Computed values

Compound  Space group  Functional  ΔE_f [eV per atom]
Sr2PdCuN  P4/mmm  HSE06  -0.46
ZrPt2S2Se4  P3m1  r2SCAN+rVV10  -0.88
Ag4OSe  P4mm  MACE-MPA-0 (machine-learned potential)  -0.08
CaCoPtO6  P312  r2SCAN+rVV10  -1.33